Formula & Space group & Case & Theory & Remark & ΔE_sub [eV] \\
\hline
cubic Laves phase TiCo2 & - & point defect Sb_{Ti}, 1 in every 16 substituted & r²SCAN & doubtful: it includes the strain energy of another functional's geometry & -2.63 \\
cadmium mercury telluride (Cd3Hg4Te7) & No. 8 & point defect Sb_{Hg} (site 2 of 4), 1 in every 8 substituted & mBEEF & doubtful: it includes the strain energy of another functional's geometry & 1.72 \\